Ag2SnSe3 (space group Cm, No. 8) was studied in r²SCAN, where its lattice constant a equals 7.449 angstrom, its lattice parameter b equals 12.79 angstrom and its unit cell dimension c equals 7.035 angstrom. Within r²SCAN, CoPtSi2 (space group P2_1, No. 4) is found to have a lattice constant a of 4.523 angstrom, a lattice parameter b of 4.640 angstrom, a unit cell dimension c of 4.774 angstrom, a theoretical density of 10.29 g/cm³, a nearest-neighbor distance averaged over all atoms of 2.340 angstrom and a conventional-cell β of 91.31 deg. Within r²SCAN, a sheet of C3NH5Br is found to have a lattice constant a of 5.541 angstrom, a lattice parameter b of 9.009 angstrom and a thickness between the outermost atoms of 3.886 angstrom. CaY2Cu (space group P4/mmm, No. 123) was studied in r²SCAN, where its lattice constant a equals 3.533 angstrom and its unit cell dimension c equals 9.353 angstrom.